Relaxed structures from a DFT study of La on Ge's site in Ge4SeS3 (P-1)

They can include metastable forms and reference structures, such as a clean host or a free molecule. Learned potentials proposed many of the starting structures, and made any amorphous part.

A periodic cell (Ge31LaS24Se8, charge +1), relaxed in r2SCAN+rVV10 with forces of up to 0.19 eV/Å left:
64
Lattice="2.3529 -11.3034 -0.0003 -11.5463 -0.0593 -0.0006 -3.515 2.8268 -10.6645" pbc="T T T"
Ge -6.886 -7.391 -9.45
Ge -1.143 -7.344 -9.5
Ge -10.378 -4.585 -9.469
Ge -8.025 -1.773 -9.426
Ge -2.232 -1.758 -9.374
Ge -11.477 1.039 -9.4
Ge -5.695 1.046 -9.364
Ge -4.53 -4.639 -9.273
S -9.263 -7.839 -9.141
S -3.501 -7.833 -9.113
S -12.728 -5.006 -9.125
S -10.414 -2.16 -9.122
S -4.615 -2.2 -9.103
S -13.866 0.624 -9.106
S -8.08 0.643 -9.082
S -6.966 -4.984 -9.047
S -9.869 -5.017 -7.066
Se -6.415 -7.79 -6.951
Se -0.608 -7.763 -6.988
S -5.153 0.62 -7.016
S -10.943 0.679 -7.031
S -4.107 -5.034 -6.95
Se -7.539 -2.132 -6.931
Se -1.76 -1.994 -6.891
Ge -9.638 -7.434 -6.79
Ge -3.928 -7.416 -6.734
Ge -7.438 -4.636 -6.687
Ge -5.008 -1.787 -6.747
Ge -10.801 -1.695 -6.745
Ge -2.783 0.943 -6.735
Ge -8.574 1.011 -6.72
La -1.287 -4.883 -6.201
Ge -5.281 -3.916 -4.056
Ge -9.901 -9.54 -3.993
Ge -4.176 -9.528 -3.981
Ge -7.695 -6.786 -3.971
Ge -8.854 -1.085 -3.977
Ge -3.036 -1.113 -4.032
Ge -1.95 -6.83 -3.814
Se -5.176 -6.419 -3.751
Ge -11.007 -3.841 -3.817
S -7.537 -9.179 -3.673
S -1.782 -9.156 -3.66
Se -10.969 -6.398 -3.74
S -2.861 -3.56 -3.743
S -8.701 -3.506 -3.652
Se -12.097 -0.764 -3.748
Se -6.351 -0.736 -3.747
S -5.745 -3.54 -1.665
S -4.638 -9.169 -1.599
S 1.159 -9.145 -1.615
S -8.074 -6.355 -1.582
S 0.001 -3.474 -1.557
S -9.253 -0.68 -1.595
S -3.451 -0.715 -1.65
S -2.314 -6.346 -1.544
Ge -7.019 -9.57 -1.306
Ge -1.216 -9.608 -1.284
Ge -8.119 -3.934 -1.273
Ge -2.403 -3.906 -1.334
Ge -5.819 -1.131 -1.268
Ge -10.431 -6.81 -1.17
Ge -4.728 -6.762 -1.238
Ge -11.619 -1.08 -1.235

A periodic cell (Ge31LaS24Se8, charge +1), relaxed in r2SCAN+rVV10 with forces of up to 0.11 eV/Å left:
64
Lattice="2.3529 -11.3034 -0.0003 -11.5463 -0.0593 -0.0006 -3.515 2.8268 -10.6645" pbc="T T T"
La -12.244 -7.717 -9.806
Ge -6.859 -7.388 -9.416
Ge -4.507 -4.618 -9.36
Ge -8.043 -1.761 -9.4
Ge -2.304 -1.74 -9.424
Ge -10.28 -4.548 -9.342
Ge -11.495 1.025 -9.298
Ge -5.774 1.009 -9.342
S -3.523 -7.917 -9.133
S -6.907 -4.997 -9.067
S -12.636 -4.917 -9.127
S -10.407 -2.154 -9.076
S -4.646 -2.198 -9.077
S -8.155 0.633 -9.06
S -9.298 -7.851 -9.019
S -13.914 0.702 -9.038
S -9.759 -5 -6.967
S -3.959 -5.037 -7.03
S -10.983 0.64 -6.961
S -5.211 0.638 -6.97
Se -6.388 -7.784 -6.936
Se -7.534 -2.146 -6.913
Se -1.797 -2.068 -6.947
Se -0.64 -7.716 -6.821
Ge -3.826 -7.452 -6.795
Ge -1.592 -4.623 -6.772
Ge -7.38 -4.665 -6.686
Ge -10.83 -1.768 -6.715
Ge -5.023 -1.762 -6.695
Ge -8.602 1.006 -6.692
Ge -9.683 -7.389 -6.614
Ge -2.86 1.073 -6.62
Ge -4.076 -9.528 -4.002
Ge -7.671 -6.707 -3.964
Ge -11.059 -3.958 -4.008
Ge -5.32 -3.874 -3.996
Ge -8.841 -1.155 -4.012
Ge -3.154 -1.119 -3.987
Ge -9.922 -9.518 -3.922
Ge -1.876 -6.771 -3.933
Se -5.161 -6.387 -3.75
Se -12.159 -0.763 -3.82
S -7.522 -9.149 -3.727
S -8.703 -3.539 -3.651
S -2.954 -3.507 -3.689
Se -6.353 -0.747 -3.725
S -1.725 -9.172 -3.588
Se -10.912 -6.452 -3.632
S -4.615 -9.168 -1.619
S -8.016 -6.342 -1.567
S -2.302 -6.317 -1.569
S -5.781 -3.533 -1.604
S -0.05 -3.513 -1.617
S -9.31 -0.659 -1.592
S -3.471 -0.717 -1.593
Ge -6.929 -9.507 -1.488
S 1.245 -9.213 -1.505
Ge -0.165 -1.191 -1.457
Ge -8.157 -3.918 -1.283
Ge -2.469 -3.909 -1.316
Ge -1.196 -9.627 -1.213
Ge -4.674 -6.718 -1.242
Ge -5.857 -1.131 -1.227
Ge -10.353 -6.81 -1.123

A periodic cell (Ge31LaS24Se8, charge +1), relaxed in r2SCAN+rVV10 with forces of up to 0.37 eV/Å left:
64
Lattice="2.3529 -11.3034 -0.0003 -11.5463 -0.0593 -0.0006 -3.515 2.8268 -10.6645" pbc="T T T"
Ge -1.127 -7.315 -9.54
Ge -5.778 1.058 -9.461
Ge -10.295 -4.611 -9.375
Ge -13.759 -1.801 -9.422
Ge -8.05 -1.786 -9.447
Ge -11.483 0.982 -9.365
S -3.533 -7.779 -9.181
Ge -6.925 -7.496 -9.248
Ge -4.463 -4.535 -9.209
S -9.23 -7.87 -9.066
S -12.698 -4.986 -9.075
S -6.877 -5.042 -9.052
S -10.413 -2.204 -9.081
S -4.609 -2.197 -9.068
S -13.868 0.608 -9.082
S -8.14 0.636 -9.09
S -5.216 0.691 -7.083
Se -0.621 -7.744 -7.018
S -9.782 -5.018 -7.008
S -3.972 -4.999 -6.959
S -10.954 0.609 -6.999
Se -6.361 -7.821 -6.87
Se -7.542 -2.139 -6.95
Se -1.753 -2.101 -6.915
Ge -3.83 -7.426 -6.766
Ge -9.681 -7.42 -6.675
Ge -1.559 -4.61 -6.683
Ge -10.796 -1.785 -6.692
Ge -5.052 -1.686 -6.679
Ge -8.582 0.925 -6.698
Ge -2.839 1.044 -6.722
Ge -7.428 -4.644 -6.648
Ge -4.09 -9.563 -4.078
Ge -1.855 -6.801 -4.059
Ge -7.663 -6.793 -3.961
Ge -11.094 -3.888 -3.981
Ge -5.259 -3.895 -3.999
Ge -8.873 -1.119 -3.968
Ge -9.915 -9.517 -3.899
Ge -3.099 -1.125 -3.893
S -1.734 -9.184 -3.782
Se -10.911 -6.41 -3.78
Se -5.142 -6.417 -3.79
Se -6.353 -0.772 -3.771
S -7.505 -9.192 -3.653
S -2.885 -3.554 -3.666
S -8.718 -3.52 -3.688
Se -12.138 -0.747 -3.734
S -4.538 -9.184 -1.665
S -2.26 -6.413 -1.633
S -8.017 -6.337 -1.6
S -5.785 -3.587 -1.635
S -0.012 -3.479 -1.598
S -9.255 -0.705 -1.588
S 1.252 -9.069 -1.545
S -3.5 -0.821 -1.53
Ge -6.992 -9.615 -1.309
Ge -4.66 -6.761 -1.313
Ge -10.379 -6.747 -1.268
Ge -8.17 -3.932 -1.338
Ge -2.375 -3.901 -1.313
Ge -5.854 -1.21 -1.262
Ge -11.64 -1.122 -1.261
La -1.584 -9.299 -0.892

A periodic cell (Ge71LaS54Se18, charge +1), relaxed in r2SCAN+rVV10:
144
Lattice="6.8548 8.5378 -10.6638 6.9353 8.5062 10.6651 10.3842 -8.4173 -10.6642" pbc="T T T"
Ge 14.553 1.175 -17.401
Ge 14.308 -0.954 -14.73
Ge 16.538 1.81 -14.727
Ge 13.107 4.723 -14.642
Ge 18.856 4.773 -14.637
S 16.649 -0.567 -14.434
Se 13.252 2.189 -14.441
S 15.483 5.066 -14.316
S 21.223 5.15 -14.333
S 13.842 -0.605 -12.303
S 10.337 2.219 -12.257
S 16.104 2.191 -12.297
S 12.611 5.026 -12.27
S 18.377 5.091 -12.257
S 11.486 -3.441 -12.247
Ge 11.393 -1.045 -11.952
Ge 13.708 1.82 -11.971
Ge 10.223 4.637 -11.981
Ge 16.018 4.683 -11.96
Ge 12.543 7.441 -11.928
Ge 18.299 7.513 -11.911
Ge 10.482 -7.342 -9.438
Ge 12.813 -4.578 -9.366
Ge 9.295 -1.671 -9.434
Ge 11.643 1.139 -9.362
Ge 8.15 3.972 -9.42
Ge 13.904 3.992 -9.425
Ge 19.735 4.044 -9.429
Ge 10.46 6.772 -9.366
Ge 16.218 6.832 -9.372
Ge 22.016 6.851 -9.371
Ge 15.009 -1.744 -9.225
Ge 17.472 1.253 -9.183
S 10.428 -4.922 -9.083
S 12.706 -2.123 -9.056
S 9.258 0.74 -9.076
S 15.068 0.722 -9.06
S 11.536 3.555 -9.079
S 17.33 3.59 -9.058
S 8.077 6.381 -9.077
S 13.839 6.406 -9.078
S 19.625 6.447 -9.082
S 10.341 9.194 -9.083
S 16.12 9.245 -9.101
S 21.899 9.271 -9.095
S 7.562 -4.962 -7.025
S 6.384 0.696 -7.018
S 12.158 0.719 -6.994
S 5.213 6.347 -7.009
S 10.986 6.366 -7.004
S 16.755 6.412 -7.016
Se 18.983 9.293 -6.951
Se 9.782 -2.081 -6.948
Se 8.62 3.573 -6.931
Se 14.386 3.607 -6.931
Se 7.438 9.223 -6.95
Se 13.205 9.261 -6.947
Ge 9.93 -4.612 -6.715
Ge 6.493 -1.708 -6.74
Ge 12.269 -1.683 -6.662
Ge 8.759 1.05 -6.701
Ge 14.511 1.093 -6.651
Ge 5.37 3.951 -6.707
Ge 11.123 3.968 -6.706
Ge 16.888 4.03 -6.666
Ge 7.586 6.698 -6.698
Ge 13.351 6.731 -6.704
Ge 19.133 6.772 -6.715
Ge 9.941 9.589 -6.705
Ge 15.705 9.687 -6.737
Ge 8.471 -1.064 -3.959
Ge 5.071 1.813 -3.994
Ge 10.809 1.897 -3.962
Ge 16.582 1.923 -3.952
Ge 13.037 4.662 -3.953
Ge 18.83 4.675 -3.958
Ge 15.453 7.564 -3.959
Ge 11.918 10.291 -3.968
Ge 17.674 10.303 -3.961
Ge 14.26 13.214 -3.972
Ge 14.218 -0.984 -3.932
Ge 7.254 4.606 -3.886
Ge 9.657 7.568 -3.896
Se 5.203 -0.712 -3.758
Se 4.02 4.937 -3.756
Se 8.652 10.669 -3.758
Se 14.423 10.693 -3.754
Se 10.97 -0.635 -3.739
Se 16.73 -0.602 -3.738
S 7.435 2.177 -3.678
S 13.185 2.254 -3.667
S 18.954 2.27 -3.675
Se 9.766 5.03 -3.714
Se 15.554 5.039 -3.737
S 12.06 7.893 -3.672
S 16.63 13.564 -3.678
S 17.835 7.903 -3.642
S 2.282 -0.676 -1.605
S 8.061 -0.661 -1.595
S 13.82 -0.587 -1.576
S 4.547 2.096 -1.623
S 10.324 2.204 -1.593
S 16.098 2.235 -1.59
S 12.644 5.063 -1.585
S 14.961 7.884 -1.597
S 11.531 10.739 -1.604
S 13.769 13.537 -1.608
S 6.827 4.914 -1.535
S 9.252 7.928 -1.543
Ge 2.165 1.736 -1.326
Ge 7.935 1.776 -1.32
Ge 13.707 1.839 -1.308
Ge 4.486 4.488 -1.264
Ge 10.265 4.624 -1.251
Ge 12.559 7.491 -1.316
Ge 9.175 10.307 -1.267
Ge 14.895 10.3 -1.26
Ge 11.389 13.148 -1.32
Ge 13.701 15.947 -1.256
Ge 16.036 4.648 -1.249
La 6.429 7.727 -0.91
Ge 10.444 6.87 1.146
Ge 5.848 1.093 1.227
Ge 11.643 1.147 1.223
Ge 8.129 3.945 1.21
Ge 13.971 3.962 1.279
Ge 12.814 9.641 1.288
S 8.016 6.426 1.489
S 5.767 3.523 1.587
S 11.585 3.561 1.57
S 13.865 6.389 1.561
S 10.411 9.262 1.588
S 12.708 12.052 1.584
S 8.689 3.553 3.584
S 2.95 3.456 3.665
Se 10.913 6.423 3.653
S 7.57 9.183 3.724
Se 9.797 12.067 3.731
Se 5.179 6.347 3.812
Ge 11.056 3.903 3.923
Ge 7.709 6.752 3.902
Ge 5.318 3.781 3.972
Ge 9.985 9.553 3.973
Ge 9.632 7.423 6.697

A periodic cell (Ge31LaS24Se8, charge +1), relaxed in HSE06:
64
Lattice="2.3529 -11.3034 -0.0003 -11.5463 -0.0593 -0.0006 -3.515 2.8268 -10.6645" pbc="T T T"
Ge -1.134 -7.307 -9.524
Ge -5.789 1.061 -9.454
Ge -10.303 -4.604 -9.373
Ge -13.768 -1.792 -9.416
Ge -8.069 -1.779 -9.439
Ge -11.487 0.983 -9.366
S -3.541 -7.772 -9.181
Ge -6.938 -7.486 -9.244
Ge -4.479 -4.522 -9.196
S -9.231 -7.869 -9.056
S -12.703 -4.98 -9.072
S -6.882 -5.036 -9.059
S -10.424 -2.203 -9.072
S -4.615 -2.197 -9.059
S -13.87 0.614 -9.078
S -8.146 0.64 -9.085
S -5.216 0.694 -7.091
Se -0.632 -7.743 -7.011
S -9.787 -5.018 -7.017
S -3.973 -4.995 -6.965
S -10.957 0.612 -7.01
Se -6.375 -7.821 -6.872
Se -7.552 -2.136 -6.95
Se -1.766 -2.099 -6.917
Ge -3.849 -7.413 -6.772
Ge -9.688 -7.411 -6.674
Ge -7.438 -4.646 -6.661
Ge -1.567 -4.609 -6.694
Ge -10.809 -1.778 -6.693
Ge -5.062 -1.682 -6.677
Ge -8.591 0.925 -6.704
Ge -2.844 1.039 -6.727
Ge -4.075 -9.557 -4.069
Ge -1.849 -6.81 -4.05
Ge -7.649 -6.801 -3.96
Ge -11.086 -3.889 -3.977
Ge -5.254 -3.893 -3.989
Ge -8.859 -1.127 -3.966
Ge -9.898 -9.517 -3.877
Ge -3.091 -1.133 -3.877
S -1.725 -9.187 -3.785
Se -10.902 -6.413 -3.777
Se -5.13 -6.417 -3.794
Se -6.342 -0.77 -3.769
S -2.886 -3.559 -3.658
S -8.715 -3.525 -3.68
Se -12.133 -0.747 -3.728
S -7.493 -9.192 -3.646
S -4.528 -9.19 -1.67
S -2.251 -6.42 -1.635
S -8.009 -6.334 -1.611
S -5.783 -3.596 -1.637
S -0.006 -3.484 -1.605
S -9.252 -0.706 -1.597
S 1.255 -9.072 -1.534
S -3.499 -0.821 -1.522
Ge -6.983 -9.616 -1.311
Ge -10.362 -6.755 -1.277
Ge -4.643 -6.773 -1.324
Ge -8.161 -3.937 -1.343
Ge -2.367 -3.908 -1.317
Ge -5.843 -1.219 -1.273
Ge -11.629 -1.129 -1.266
La -1.583 -9.313 -0.942

A periodic cell (Ge31LaS24Se8, net moment 1 μB), relaxed in HSE06:
64
Lattice="2.3529 -11.3034 -0.0003 -11.5463 -0.0593 -0.0006 -3.515 2.8268 -10.6645" pbc="T T T"
Ge -1.122 -7.29 -9.524
Ge -10.278 -4.602 -9.381
Ge -13.749 -1.811 -9.411
Ge -8.047 -1.803 -9.437
Ge -11.483 0.972 -9.353
Ge -5.781 1.061 -9.442
S -3.537 -7.761 -9.187
Ge -6.934 -7.469 -9.239
Ge -4.469 -4.514 -9.21
S -9.229 -7.869 -9.065
S -12.701 -4.967 -9.075
S -6.887 -5.026 -9.068
S -10.414 -2.201 -9.077
S -4.607 -2.187 -9.072
S -13.87 0.611 -9.08
S -8.145 0.637 -9.092
S -5.216 0.657 -7.072
Se -0.629 -7.747 -7.017
S -9.799 -5.012 -7.016
S -3.984 -4.995 -6.978
S -10.954 0.592 -6.993
Se -6.37 -7.824 -6.876
Se -7.561 -2.15 -6.932
Se -1.772 -2.111 -6.901
Ge -3.837 -7.409 -6.774
Ge -9.681 -7.405 -6.682
Ge -1.555 -4.625 -6.678
Ge -10.8 -1.81 -6.681
Ge -5.052 -1.731 -6.668
Ge -8.588 0.908 -6.713
Ge -2.848 1.024 -6.728
Ge -7.427 -4.663 -6.643
Ge -4.078 -9.556 -4.07
Ge -1.854 -6.795 -4.052
Ge -7.653 -6.782 -3.96
Ge -11.093 -3.865 -3.996
Ge -5.271 -3.867 -4.012
Ge -8.873 -1.121 -3.977
Ge -9.899 -9.51 -3.876
Ge -3.106 -1.133 -3.889
S -1.728 -9.176 -3.792
Se -10.907 -6.396 -3.789
Se -5.135 -6.397 -3.811
Se -6.347 -0.767 -3.758
S -2.885 -3.552 -3.67
S -8.712 -3.516 -3.69
Se -12.137 -0.744 -3.718
S -7.496 -9.181 -3.65
S -4.527 -9.185 -1.667
S -2.25 -6.425 -1.631
S -8.003 -6.332 -1.604
S -5.787 -3.6 -1.638
S -0.013 -3.489 -1.602
S -9.261 -0.71 -1.592
S 1.261 -9.066 -1.53
S -3.513 -0.833 -1.516
Ge -6.985 -9.621 -1.312
Ge -4.65 -6.755 -1.328
Ge -10.361 -6.741 -1.278
Ge -8.169 -3.925 -1.339
Ge -2.383 -3.898 -1.319
Ge -5.857 -1.227 -1.257
Ge -11.644 -1.139 -1.254
La -1.574 -9.317 -0.932

A periodic cell (Ge31LaS24Se8, charge +1), relaxed in DD-RSH-CAM:
64
Lattice="2.3529 -11.3034 -0.0003 -11.5463 -0.0593 -0.0006 -3.515 2.8268 -10.6645" pbc="T T T"
Ge -1.136 -7.307 -9.537
Ge -5.788 1.059 -9.462
Ge -10.302 -4.607 -9.378
Ge -13.769 -1.793 -9.425
Ge -8.071 -1.779 -9.448
Ge -11.486 0.981 -9.372
S -3.542 -7.773 -9.182
Ge -6.941 -7.49 -9.246
Ge -4.475 -4.522 -9.193
S -9.236 -7.869 -9.057
S -12.704 -4.978 -9.076
S -6.883 -5.036 -9.061
S -10.427 -2.204 -9.075
S -4.618 -2.196 -9.06
S -13.872 0.615 -9.083
S -8.148 0.641 -9.09
S -5.216 0.695 -7.091
Se -0.636 -7.742 -7.012
S -9.787 -5.018 -7.014
S -3.971 -4.995 -6.958
Se -7.553 -2.134 -6.951
S -10.956 0.612 -7.009
Se -6.378 -7.82 -6.867
Se -1.768 -2.097 -6.918
Ge -3.847 -7.415 -6.767
Ge -9.688 -7.412 -6.667
Ge -7.436 -4.647 -6.655
Ge -1.563 -4.611 -6.689
Ge -10.807 -1.779 -6.689
Ge -5.06 -1.681 -6.671
Ge -8.589 0.923 -6.7
Ge -2.842 1.038 -6.725
Ge -4.078 -9.555 -4.077
Ge -1.852 -6.808 -4.058
Ge -7.653 -6.799 -3.965
Ge -11.088 -3.887 -3.98
Ge -5.256 -3.89 -3.993
Ge -8.862 -1.126 -3.971
Ge -9.899 -9.517 -3.881
Ge -3.091 -1.133 -3.882
S -1.726 -9.188 -3.792
Se -10.9 -6.415 -3.777
Se -5.13 -6.417 -3.794
Se -6.341 -0.771 -3.769
S -2.885 -3.559 -3.659
S -8.717 -3.524 -3.681
Se -12.129 -0.75 -3.729
S -7.494 -9.191 -3.647
S -4.529 -9.189 -1.671
S -2.25 -6.418 -1.635
S -8.006 -6.333 -1.608
S -5.782 -3.597 -1.633
S -0.004 -3.485 -1.6
S -9.25 -0.706 -1.594
S 1.258 -9.076 -1.531
S -3.492 -0.824 -1.521
Ge -6.984 -9.614 -1.305
Ge -10.36 -6.756 -1.268
Ge -4.642 -6.771 -1.316
Ge -8.163 -3.934 -1.337
Ge -2.368 -3.906 -1.311
Ge -5.84 -1.219 -1.264
Ge -11.628 -1.13 -1.257
La -1.583 -9.314 -0.943

A periodic cell (Ge31LaS24Se8, net moment 1 μB), relaxed in DD-RSH-CAM:
64
Lattice="2.3529 -11.3034 -0.0003 -11.5463 -0.0593 -0.0006 -3.515 2.8268 -10.6645" pbc="T T T"
Ge -1.124 -7.29 -9.538
Ge -10.277 -4.603 -9.385
Ge -13.749 -1.811 -9.42
Ge -8.049 -1.803 -9.446
Ge -11.482 0.97 -9.358
Ge -5.78 1.058 -9.449
S -3.538 -7.764 -9.188
Ge -6.936 -7.474 -9.242
Ge -4.468 -4.515 -9.208
S -9.233 -7.87 -9.066
S -12.702 -4.965 -9.08
S -6.889 -5.027 -9.07
S -10.417 -2.2 -9.081
S -4.608 -2.187 -9.075
S -13.872 0.612 -9.084
S -8.147 0.638 -9.096
S -5.216 0.659 -7.072
Se -0.632 -7.746 -7.019
S -9.799 -5.014 -7.014
S -3.982 -4.995 -6.972
S -10.954 0.593 -6.991
Se -6.373 -7.823 -6.871
Se -7.563 -2.147 -6.932
Se -1.774 -2.108 -6.901
Ge -3.835 -7.412 -6.769
Ge -9.682 -7.407 -6.675
Ge -1.552 -4.625 -6.675
Ge -10.798 -1.81 -6.678
Ge -5.05 -1.73 -6.662
Ge -8.586 0.906 -6.709
Ge -2.846 1.022 -6.725
Ge -7.427 -4.663 -6.637
Ge -4.081 -9.554 -4.078
Ge -1.855 -6.794 -4.06
Ge -7.656 -6.78 -3.964
Ge -11.095 -3.863 -3.998
Ge -5.273 -3.864 -4.014
Ge -8.876 -1.117 -3.98
Ge -9.9 -9.509 -3.879
Ge -3.106 -1.131 -3.893
S -1.727 -9.177 -3.798
Se -10.904 -6.399 -3.79
Se -5.134 -6.398 -3.813
Se -6.345 -0.767 -3.758
S -7.496 -9.181 -3.652
S -2.885 -3.55 -3.672
S -8.712 -3.514 -3.691
Se -12.133 -0.746 -3.719
S -4.528 -9.183 -1.669
S -2.249 -6.424 -1.632
S -8.001 -6.332 -1.601
S -5.786 -3.601 -1.632
S -0.011 -3.491 -1.596
S -9.258 -0.71 -1.588
S 1.263 -9.071 -1.527
S -3.506 -0.836 -1.513
Ge -6.986 -9.619 -1.306
Ge -4.65 -6.753 -1.322
Ge -10.359 -6.742 -1.271
Ge -8.171 -3.922 -1.335
Ge -2.384 -3.897 -1.314
Ge -5.853 -1.226 -1.247
Ge -11.642 -1.139 -1.245
La -1.575 -9.32 -0.933
